DFT results

orthorhombic Ni6SiB2 (Immm, No. 71); DFT-r2SCAN; nearest neighbours (B–B): 1.83 Å; nearest neighbours (Ni–B): 2.01 Å; nearest neighbours (Ni–Si): 2.25 Å
monoclinic Pb2NiCl6 (P21/c, No. 14); r2SCAN+U+rVV10; nearest neighbours (Ni–Cl): 2.39 Å; nearest neighbours (Pb–Cl): 2.87 Å